Relaxed structures from a DFT study of these cases:
- N on Si's site with added H near the interface of Si3N4 on Si(001)
- N on Si's site near the interface of Si3N4 on Si(001)

They can include metastable forms and reference structures, such as a clean host or a free molecule. Learned potentials proposed many of the starting structures, and made any amorphous part.

A periodic cell (H19N73Si162, charge +1, net moment 1 μB), relaxed in r2SCAN:
254
Lattice="11.5491 0 0 0 11.5491 0 0.5542 0.4135 28.1478" pbc="T T T"
N 6.836 3.537 0.016
N 11.374 5.054 0.103
Si 6.552 8.962 0.052
N 6.535 10.649 0.123
H 0.06 6.022 0.284
N 4.018 3.96 0.453
N 4.139 0.245 0.573
Si 9.697 0.452 0.818
Si 9.901 4.556 0.987
Si 9.715 8.463 0.959
Si 2.464 3.479 1.148
Si 5.62 3.799 1.208
Si 2.534 11.526 1.239
Si 2.818 7.708 1.333
Si 5.626 11.416 1.416
Si 5.214 7.818 1.551
Si 9.963 2.353 2.229
Si 2.123 5.652 2.36
Si 9.76 6.377 2.391
Si 5.884 5.789 2.52
Si 9.632 10.173 2.501
Si 5.987 1.907 2.573
Si 2.169 9.619 2.579
Si 2.268 1.802 2.702
Si 5.715 9.661 2.933
Si 8.035 2.113 3.729
Si 0.181 6.011 3.713
Si 0.204 2.101 3.793
Si 7.873 6.002 3.79
Si 0.105 9.824 3.782
Si 3.971 5.725 3.903
Si 7.824 9.785 3.97
Si 4.148 1.881 4.058
Si 3.846 9.675 4.236
Si 7.945 4.017 5.127
Si 0.201 4.052 5.116
Si 0.182 0.166 5.198
Si 7.905 0.21 5.233
Si 0.177 7.861 5.17
Si 4.063 3.869 5.309
Si 3.965 7.636 5.349
Si 7.854 7.818 5.277
Si 4.021 11.615 5.5
Si 9.853 3.972 6.518
Si 9.829 0.099 6.603
Si 2.082 3.949 6.572
Si 6.04 3.942 6.569
Si 2.035 7.755 6.646
Si 9.82 7.765 6.586
Si 2.031 0.123 6.698
Si 6.03 0.106 6.699
Si 5.943 7.734 6.658
Si 9.852 2.063 7.92
Si 2.068 2.068 7.998
Si 6.008 2.064 7.999
Si 2.082 5.825 7.992
Si 5.997 5.795 8.014
Si 9.842 5.828 7.963
Si 2.091 9.684 7.989
Si 5.996 9.674 7.999
Si 9.832 9.685 7.962
Si 4.037 2.048 9.311
Si 7.959 2.048 9.318
Si 4.027 5.791 9.339
Si 4.04 9.671 9.325
Si 11.722 2.04 9.365
Si 0.192 5.79 9.374
Si 7.938 5.767 9.363
Si 0.193 9.642 9.365
Si 7.919 9.638 9.356
Si 4.05 11.636 10.613
Si 7.947 11.648 10.607
Si 11.756 11.617 10.644
Si 0.222 7.695 10.741
Si 4.077 7.714 10.685
Si 7.938 7.676 10.709
Si 3.995 3.898 10.775
Si 7.947 3.877 10.818
Si 11.749 3.912 10.803
Si 6.004 11.665 11.91
Si 2.14 11.622 11.983
Si 9.845 11.577 11.988
Si 5.939 3.88 12.104
Si 9.845 7.647 12.097
Si 2.179 7.651 12.083
Si 6.004 7.667 12.056
Si 2.089 3.839 12.235
Si 9.893 3.863 12.231
Si 6.17 9.723 13.171
Si 9.875 9.645 13.31
Si 2.217 9.678 13.257
Si 5.845 1.923 13.417
Si 9.897 1.827 13.479
Si 5.964 5.76 13.531
Si 2.055 1.821 13.571
Si 2.186 5.782 13.604
Si 9.867 5.807 13.612
Si 4.255 9.781 14.405
Si 11.834 9.617 14.539
Si 7.848 1.898 14.578
Si 7.981 9.665 14.669
Si 7.873 5.757 14.923
Si 3.954 1.878 14.959
Si 4.111 5.729 15.047
Si 11.826 5.865 15.001
Si 11.72 1.62 15.06
Si 4.368 7.991 15.808
Si 8.001 11.624 15.977
Si 7.858 3.663 16.082
Si 11.694 3.724 16.114
Si 7.91 7.796 16.128
Si 4.087 11.352 16.138
Si 0.398 7.998 16.195
N 11.592 0.521 16.572
Si 4.007 3.689 16.567
Si 2.612 8.755 17.034
H 9.704 9.784 17.142
N 2.68 10.642 17.062
Si 9.902 0.692 17.275
Si 9.778 3.169 17.325
Si 9.849 8.294 17.31
Si 6.054 8.433 17.438
Si 6.125 11.573 17.419
Si 6.161 3.159 17.651
Si 1.807 3.466 17.719
Si 1.331 11.574 17.697
N 6.138 10.013 18.215
N 2.976 7.661 18.395
N 6.268 1.487 18.464
N 1.704 1.695 18.561
H 6.407 6.481 18.676
N 5.812 7.306 18.729
H 11.785 7.47 18.671
N 9.756 4.067 18.881
N 6.605 4.329 18.926
N 1.298 4.637 18.946
H 2.629 1.59 19.003
H 6.834 9.955 18.972
Si 1.528 7.639 19.328
N 3.986 5.216 19.401
Si 4.272 6.938 19.355
Si 9.844 11.152 19.442
Si 9.702 8.706 19.643
Si 8.177 4.106 19.679
N 11.008 9.858 19.666
Si 11.28 4.362 19.751
Si 1.049 10.401 19.84
N 8.604 10.095 20.085
Si 0.615 1.438 20.211
Si 6.378 1.712 20.217
Si 5.306 4.355 20.16
Si 2.426 5.12 20.224
N 10.526 0.919 20.276
N 1.909 9.056 20.283
H 9.884 1.702 20.393
N 7.786 2.652 20.62
N 0.409 3.024 20.644
N 5.049 2.749 20.662
N 1.75 6.63 20.654
H 3.932 10.402 20.899
N 9.148 7.787 20.998
N 1.454 11.679 20.978
N 8.345 5.083 21.094
N 4.188 7.31 21.138
H 5.997 8.661 21.158
N 10.927 5.186 21.262
Si 2.631 7.973 21.415
N 5.955 0.625 21.52
N 5.713 5.158 21.639
H 6.494 5.801 21.59
Si 8.244 9.254 21.613
Si 9.528 6.207 21.694
N 2.99 4.554 21.773
N 6.529 9.276 21.773
N 3.927 10.519 21.913
Si 8.251 3.629 22.005
Si 11.197 3.603 22.053
Si 4.862 1.872 22.162
Si 4.247 5.835 22.188
Si 5.645 10.648 22.323
Si 2.614 11.603 22.317
N 3.143 1.704 22.351
N 9.753 2.853 22.381
H 11.497 8.893 22.495
Si 2.471 3.244 22.802
H 11.005 11.598 22.815
N 11.246 8.038 22.981
N 2.346 8.242 23.006
N 0.792 3.134 23.194
N 8.917 9.59 23.217
N 9.262 6.456 23.427
N 7.949 3.85 23.715
N 5.412 2.093 23.817
Si 1.076 7.521 23.837
Si 9.778 8.132 23.819
N 10.861 11.556 23.822
N 8.197 1 23.86
Si 9.082 2.468 23.909
N 4.188 6.049 23.9
N 2.086 10.945 23.859
N 6.019 10.89 24.021
N 1.342 5.885 24.051
H 4.394 7.974 24.228
Si 9.191 11.125 24.18
N 3.062 3.625 24.342
Si 2.639 9.332 24.293
Si 6.564 0.944 24.461
H 0.574 5.395 24.508
Si 8.359 5.365 24.491
Si 2.796 5.296 24.74
N 4.267 8.887 24.658
Si 11.974 2.821 24.825
Si 0.756 11.608 24.805
N 7.016 6.347 24.886
Si 5.459 5.709 25.01
N 10.27 2.573 25.055
Si 4.426 2.861 25.06
N 1.37 8.502 25.253
Si 5.526 9.814 25.291
N 1.259 1.556 25.539
N 10.076 8.445 25.532
N 5.202 4.203 25.773
N 11.931 4.165 25.882
N 8.774 10.872 25.851
N 9.088 4.92 26.015
N 6.557 1.06 26.204
Si 10.297 3.775 26.245
Si 11.645 9.074 26.239
N 11.855 10.758 26.161
N 3.896 1.785 26.306
N 6.961 8.873 26.282
Si 8.797 9.259 26.35
N 2.785 5.397 26.483
Si 6.746 7.113 26.451
N 4.714 10.627 26.517
N 5.161 6.576 26.567
Si 2.279 1.759 26.948
Si 7.979 0.415 27.042
Si 5.008 0.682 26.999
H 4.022 10.082 27.014
Si 4.416 5.113 27.07
Si 1.395 4.624 27.16
H 10.266 3.271 27.616
Si 8.555 5.1 27.688
N 7.763 6.601 27.694
Si 11.984 11.088 27.842
N 9.028 1.335 27.914
N 2.031 3.224 27.935
H 2.986 8.293 28.049
N 11.6 9.247 28.012
N 2.019 11.912 27.994
H 7.742 2.987 28.114
H 8.361 7.325 28.082
N 8.836 9.018 28.056

A periodic cell (H19N73Si162, charge +1, net moment 1 μB), relaxed in r2SCAN:
254
Lattice="11.5491 0 0 0 11.5491 0 0.5542 0.4135 28.1478" pbc="T T T"
N 6.838 3.541 0.022
N 11.376 5.06 0.122
Si 6.556 8.966 0.055
N 6.542 10.651 0.132
H 0.058 6.031 0.298
N 4.019 3.964 0.462
N 4.142 0.246 0.582
Si 9.702 0.457 0.817
Si 9.899 4.564 0.999
Si 9.721 8.468 0.956
Si 2.466 3.479 1.155
Si 5.622 3.799 1.213
Si 2.536 11.524 1.243
Si 2.82 7.703 1.33
Si 5.628 11.416 1.421
Si 5.216 7.818 1.55
Si 9.965 2.356 2.229
Si 2.124 5.649 2.362
Si 9.763 6.385 2.399
Si 5.885 5.79 2.522
Si 9.636 10.177 2.497
Si 5.989 1.907 2.575
Si 2.169 9.613 2.573
Si 2.269 1.8 2.705
Si 5.715 9.658 2.933
Si 8.037 2.111 3.727
Si 0.183 6.01 3.715
Si 0.205 2.1 3.793
Si 7.874 6.001 3.791
Si 0.108 9.822 3.774
Si 3.972 5.722 3.904
Si 7.827 9.781 3.961
Si 4.15 1.879 4.058
Si 3.844 9.67 4.23
Si 0.201 4.049 5.116
Si 7.945 4.014 5.125
Si 0.184 0.16 5.19
Si 7.907 0.204 5.224
Si 0.182 7.862 5.164
Si 4.064 3.865 5.309
Si 3.964 7.634 5.345
Si 7.855 7.819 5.272
Si 4.018 11.607 5.492
Si 9.852 3.967 6.516
Si 2.082 3.943 6.571
Si 6.041 3.934 6.567
Si 5.943 7.734 6.648
Si 2.037 7.754 6.641
Si 9.824 7.767 6.573
Si 9.831 11.638 6.591
Si 2.03 0.116 6.691
Si 6.028 11.642 6.683
Si 9.852 2.048 7.907
Si 9.847 5.835 7.947
Si 6.006 2.043 7.983
Si 2.067 2.057 7.991
Si 2.083 5.823 7.983
Si 5.998 5.796 8.001
Si 2.091 9.68 7.986
Si 5.994 9.67 7.991
Si 9.833 9.68 7.956
Si 4.038 2.027 9.299
Si 7.955 2.015 9.298
Si 4.03 5.79 9.326
Si 7.943 5.779 9.34
Si 7.918 9.633 9.346
Si 4.042 9.666 9.32
Si 11.718 2.025 9.354
Si 0.191 5.791 9.36
Si 0.194 9.639 9.361
Si 4.049 11.622 10.617
Si 7.95 11.625 10.616
Si 11.753 11.608 10.648
Si 4.005 3.887 10.743
Si 7.956 3.868 10.748
Si 0.219 7.691 10.736
Si 4.077 7.71 10.679
Si 7.933 7.682 10.703
Si 11.745 3.906 10.773
Si 6.002 11.652 11.916
Si 5.973 3.882 12.037
Si 2.136 11.615 11.989
Si 9.85 11.552 12.004
Si 9.839 7.645 12.088
Si 2.179 7.651 12.076
Si 5.999 7.675 12.057
Si 2.095 3.821 12.185
Si 9.869 3.827 12.172
Si 6.132 9.719 13.208
Si 9.887 9.62 13.344
Si 2.191 9.668 13.275
Si 5.899 1.96 13.367
Si 9.904 1.825 13.465
Si 5.982 5.735 13.488
Si 9.803 5.758 13.534
Si 2.069 1.837 13.551
Si 2.186 5.754 13.555
Si 4.201 9.847 14.449
Si 7.869 1.889 14.589
Si 0.294 9.579 14.613
Si 7.975 9.659 14.681
Si 4.02 2.019 14.858
Si 7.858 5.729 14.922
Si 11.761 5.72 14.857
Si 11.731 1.654 15.036
Si 4.125 5.658 14.997
Si 4.467 7.959 15.72
Si 8.067 11.611 15.995
Si 7.857 3.648 16.103
Si 11.693 3.724 16.121
Si 7.897 7.78 16.128
Si 11.808 7.756 16.075
Si 4.209 11.582 16.05
N 11.613 0.515 16.478
Si 3.972 3.685 16.616
Si 2.527 7.784 16.801
H 9.825 9.715 17.075
N 2.86 11.244 17.13
Si 9.966 0.694 17.265
Si 9.782 3.168 17.34
Si 9.833 8.233 17.335
Si 6.038 8.418 17.437
Si 6.189 11.604 17.402
Si 1.346 0.295 17.721
Si 6.153 3.157 17.671
Si 1.723 3.416 17.814
H 3.216 10.618 17.85
N 6.061 10.019 18.179
N 2.905 7.384 18.381
N 6.294 1.487 18.482
N 1.417 1.829 18.578
H 6.412 6.481 18.686
N 5.776 7.278 18.71
H 11.777 7.518 18.664
N 9.75 4.066 18.899
N 6.596 4.322 18.95
N 1.257 4.687 18.975
H 6.683 9.952 18.995
N 3.97 5.148 19.446
Si 4.28 6.84 19.387
Si 1.498 7.615 19.367
Si 9.914 11.179 19.468
N 11.074 9.861 19.648
Si 8.174 4.101 19.698
Si 9.747 8.733 19.66
Si 11.263 4.367 19.793
Si 1.123 10.44 19.777
N 8.657 10.114 20.084
Si 0.658 1.499 20.161
Si 6.391 1.702 20.243
Si 5.304 4.318 20.198
N 2.027 9.069 20.165
N 10.561 0.918 20.347
Si 2.385 5.116 20.268
H 9.903 1.675 20.522
N 7.786 2.657 20.648
N 5.061 2.724 20.693
N 11.954 3.058 20.703
N 1.735 6.655 20.715
H 3.963 10.457 20.892
N 1.488 11.691 20.944
N 9.163 7.801 20.997
N 8.331 5.094 21.108
N 4.194 7.291 21.13
H 6.006 8.636 21.187
N 10.91 5.208 21.295
Si 2.662 8.016 21.401
N 5.969 0.614 21.544
H 6.491 5.775 21.625
Si 8.264 9.272 21.606
N 5.7 5.144 21.667
Si 9.517 6.22 21.704
N 2.971 4.558 21.808
N 6.546 9.286 21.758
N 3.933 10.517 21.911
Si 8.246 3.642 22.028
Si 11.192 3.623 22.093
Si 4.861 1.859 22.184
Si 4.233 5.819 22.209
Si 5.651 10.642 22.335
Si 2.608 11.611 22.297
N 3.144 1.706 22.382
N 9.745 2.873 22.414
H 11.49 8.922 22.512
Si 2.462 3.238 22.829
H 10.997 11.657 22.817
N 11.247 8.056 22.983
N 2.345 8.281 22.987
N 0.785 3.146 23.233
N 8.923 9.607 23.218
N 9.251 6.477 23.436
N 7.938 3.867 23.739
N 5.415 2.093 23.836
Si 1.085 7.538 23.822
Si 9.779 8.146 23.822
N 10.863 11.58 23.825
N 8.196 1.011 23.875
Si 9.072 2.484 23.935
N 4.18 6.063 23.916
N 2.088 10.961 23.855
N 6.025 10.886 24.032
N 1.344 5.902 24.059
H 4.383 7.974 24.245
Si 9.197 11.14 24.184
Si 2.64 9.354 24.29
N 3.064 3.633 24.362
Si 6.565 0.943 24.473
H 0.567 5.42 24.509
Si 8.354 5.384 24.504
N 4.265 8.897 24.658
Si 2.789 5.303 24.755
Si 0.761 11.62 24.802
Si 11.963 2.827 24.855
N 7.009 6.362 24.898
Si 5.455 5.718 25.022
N 10.258 2.583 25.086
Si 4.428 2.867 25.074
N 1.377 8.513 25.244
Si 5.525 9.816 25.3
N 10.079 8.453 25.534
N 1.257 1.563 25.556
N 5.202 4.212 25.786
N 11.926 4.177 25.901
N 8.78 10.879 25.857
N 9.088 4.946 26.028
N 6.557 1.06 26.215
Si 11.652 9.08 26.233
N 11.862 10.763 26.157
N 3.898 1.791 26.321
Si 10.291 3.797 26.263
N 6.962 8.88 26.292
Si 8.802 9.266 26.353
N 2.782 5.406 26.499
Si 6.741 7.122 26.464
N 4.714 10.629 26.528
N 5.156 6.585 26.58
Si 7.981 0.419 27.049
Si 5.009 0.685 27.008
Si 2.28 1.765 26.958
H 4.009 10.089 27.013
Si 4.414 5.121 27.081
Si 1.393 4.632 27.175
H 10.253 3.293 27.635
Si 8.552 5.112 27.7
N 7.753 6.61 27.712
Si 11.987 11.092 27.838
N 9.028 1.342 27.921
N 2.031 3.229 27.946
H 2.987 8.284 28.047
N 11.606 9.251 28.008
N 2.022 11.915 28
H 7.746 2.992 28.116
H 8.36 7.333 28.088
N 8.841 9.02 28.059

A periodic cell (H19N73Si162, charge +1, net moment 1 μB), relaxed in r2SCAN:
254
Lattice="11.5491 0 0 0 11.5491 0 0.5542 0.4135 28.1478" pbc="T T T"
N 6.844 3.538 0.01
N 11.38 5.055 0.101
Si 6.554 8.961 0.052
N 6.536 10.648 0.118
H 0.072 6.021 0.29
N 4.024 3.96 0.447
N 4.14 0.242 0.569
Si 9.701 0.45 0.813
Si 9.905 4.559 0.985
Si 9.72 8.464 0.954
Si 2.471 3.477 1.144
Si 5.627 3.798 1.202
Si 2.534 11.523 1.234
Si 2.821 7.706 1.331
Si 5.627 11.415 1.413
Si 5.217 7.816 1.549
Si 9.967 2.352 2.224
Si 2.128 5.648 2.358
Si 9.765 6.377 2.39
Si 5.889 5.786 2.516
Si 9.638 10.172 2.497
Si 5.991 1.906 2.568
Si 2.171 9.616 2.576
Si 2.271 1.799 2.697
Si 5.718 9.659 2.929
Si 8.039 2.11 3.725
Si 0.186 6.008 3.712
Si 0.207 2.098 3.79
Si 7.878 5.999 3.787
Si 0.11 9.821 3.781
Si 3.976 5.721 3.9
Si 7.829 9.782 3.966
Si 4.152 1.878 4.054
Si 3.85 9.672 4.233
Si 0.204 4.048 5.114
Si 7.949 4.013 5.124
Si 0.187 0.162 5.197
Si 7.91 0.206 5.23
Si 0.182 7.857 5.17
Si 4.067 3.865 5.306
Si 3.968 7.632 5.346
Si 7.858 7.815 5.274
Si 4.025 11.611 5.497
Si 9.856 3.967 6.516
Si 2.086 3.945 6.571
Si 6.044 3.937 6.565
Si 2.04 7.75 6.645
Si 9.823 7.759 6.583
Si 9.832 11.643 6.602
Si 2.036 0.119 6.697
Si 6.034 0.101 6.696
Si 5.946 7.729 6.653
Si 9.855 2.058 7.918
Si 2.074 2.064 7.998
Si 6.013 2.059 7.996
Si 2.087 5.819 7.992
Si 6 5.79 8.01
Si 9.845 5.823 7.962
Si 2.096 9.678 7.988
Si 5.999 9.668 7.995
Si 9.835 9.678 7.96
Si 4.044 2.043 9.311
Si 7.961 2.043 9.317
Si 4.034 5.784 9.339
Si 4.047 9.663 9.324
Si 11.725 2.035 9.363
Si 0.195 5.785 9.373
Si 7.939 5.762 9.361
Si 0.198 9.634 9.363
Si 7.92 9.629 9.353
Si 0.211 11.609 10.64
Si 4.057 11.628 10.61
Si 7.948 11.639 10.6
Si 0.227 7.688 10.742
Si 4.084 7.706 10.686
Si 7.939 7.669 10.711
Si 4.004 3.892 10.78
Si 7.947 3.873 10.816
Si 11.752 3.906 10.801
Si 6.009 11.66 11.91
Si 2.146 11.614 11.977
Si 9.846 11.569 11.978
Si 5.946 3.875 12.117
Si 2.186 7.641 12.084
Si 9.848 7.642 12.097
Si 6.006 7.656 12.065
Si 2.093 3.829 12.232
Si 9.892 3.861 12.226
Si 6.17 9.717 13.171
Si 9.883 9.641 13.306
Si 2.225 9.669 13.254
Si 5.847 1.912 13.425
Si 9.891 1.822 13.462
Si 2.056 1.811 13.563
Si 2.198 5.77 13.603
Si 5.965 5.753 13.554
Si 9.873 5.802 13.612
Si 4.259 9.778 14.411
Si 0.293 9.618 14.536
Si 7.854 1.888 14.585
Si 7.988 9.669 14.664
Si 7.888 5.752 14.938
Si 11.707 1.613 15.03
Si 3.952 1.872 14.96
Si 11.836 5.835 14.992
Si 4.105 5.698 15.073
Si 4.367 7.978 15.802
Si 7.99 11.61 15.993
Si 7.867 3.651 16.093
Si 11.723 3.707 16.115
Si 7.915 7.812 16.134
Si 4.074 11.354 16.144
Si 0.436 7.978 16.167
N 11.565 0.443 16.475
Si 3.975 3.641 16.606
Si 2.622 8.775 17.03
N 2.663 10.655 17.063
Si 9.924 0.68 17.24
H 9.804 9.819 17.189
Si 9.8 3.164 17.317
Si 9.893 8.315 17.269
Si 6.047 8.428 17.438
Si 6.106 11.568 17.427
Si 6.155 3.144 17.649
Si 1.315 11.64 17.68
Si 1.764 3.313 17.781
N 6.107 10.005 18.22
N 2.993 7.652 18.378
N 6.279 1.475 18.47
N 1.486 1.666 18.524
H 6.404 6.459 18.649
N 5.826 7.294 18.728
H 11.794 7.515 18.672
N 9.766 4.054 18.877
N 6.612 4.315 18.922
N 1.304 4.601 18.94
H 6.781 9.947 18.995
Si 4.282 6.925 19.349
Si 1.552 7.621 19.31
N 3.998 5.207 19.396
Si 9.8 11.225 19.464
Si 9.619 8.681 19.594
Si 8.186 4.086 19.668
Si 11.292 4.344 19.752
Si 1.151 10.426 19.805
N 11.001 9.893 19.939
Si 0.662 1.459 20.111
N 8.588 10.095 20.069
Si 6.378 1.707 20.219
Si 5.316 4.348 20.158
Si 2.432 5.094 20.205
N 10.531 0.918 20.337
N 1.929 9.042 20.264
H 9.92 1.702 20.553
N 7.792 2.64 20.62
N 1.762 6.615 20.635
N 5.065 2.75 20.675
N 0.406 3.015 20.654
H 3.947 10.415 20.89
N 1.472 11.682 20.948
N 9.124 7.78 20.972
H 10.878 9.946 20.961
N 8.345 5.074 21.081
N 4.197 7.303 21.133
H 5.962 8.625 21.203
N 10.929 5.186 21.259
Si 2.638 7.957 21.405
N 5.959 0.618 21.523
N 5.721 5.157 21.637
H 6.489 5.815 21.579
Si 8.22 9.243 21.614
Si 9.525 6.192 21.676
N 2.993 4.548 21.767
N 6.514 9.269 21.771
N 3.926 10.514 21.906
Si 8.248 3.626 22
Si 11.202 3.596 22.051
Si 4.863 1.87 22.161
Si 4.249 5.823 22.18
Si 5.638 10.649 22.325
Si 2.613 11.607 22.294
N 3.147 1.7 22.358
N 9.751 2.856 22.384
H 11.548 8.995 22.686
Si 2.471 3.238 22.796
H 10.977 11.739 22.815
N 11.256 8.069 22.985
N 2.347 8.234 22.996
N 0.792 3.133 23.199
N 8.924 9.593 23.196
N 9.27 6.464 23.409
N 7.948 3.858 23.711
N 5.417 2.092 23.816
Si 1.083 7.512 23.837
Si 9.78 8.13 23.817
N 2.082 10.941 23.841
N 10.861 11.564 23.814
N 8.198 1.004 23.857
Si 9.079 2.477 23.91
N 4.19 6.047 23.894
N 1.341 5.877 24.047
N 6.022 10.888 24.02
H 4.395 7.97 24.224
Si 9.191 11.134 24.176
N 3.065 3.623 24.337
Si 2.642 9.332 24.278
Si 6.564 0.944 24.459
H 0.577 5.389 24.513
Si 8.363 5.372 24.483
N 4.269 8.887 24.647
Si 2.8 5.292 24.734
Si 11.975 2.821 24.827
Si 0.761 11.609 24.794
N 7.019 6.353 24.875
Si 5.463 5.708 25.002
N 10.268 2.576 25.056
Si 4.428 2.859 25.055
N 1.375 8.501 25.245
Si 5.526 9.813 25.288
N 1.262 1.554 25.535
N 10.073 8.446 25.526
N 5.206 4.203 25.767
N 8.775 10.871 25.843
N 11.933 4.164 25.884
N 9.094 4.932 26.007
N 11.855 10.756 26.147
N 6.558 1.059 26.201
Si 10.297 3.781 26.242
Si 11.649 9.073 26.232
N 3.899 1.784 26.303
N 6.962 8.873 26.278
Si 8.796 9.26 26.347
Si 6.748 7.114 26.445
N 2.788 5.396 26.478
N 4.713 10.625 26.513
N 5.165 6.575 26.558
Si 2.282 1.758 26.944
Si 7.979 0.415 27.039
Si 5.01 0.68 26.996
H 4.017 10.082 27.006
Si 4.42 5.113 27.063
Si 1.4 4.624 27.159
H 10.251 3.274 27.612
Si 8.561 5.104 27.683
N 7.764 6.603 27.688
Si 11.984 11.089 27.831
N 9.031 1.331 27.909
N 2.037 3.222 27.931
H 2.991 8.291 28.047
N 11.602 9.247 28.002
N 2.021 11.909 27.986
H 7.75 2.988 28.108
H 8.361 7.327 28.077
N 8.839 9.019 28.053
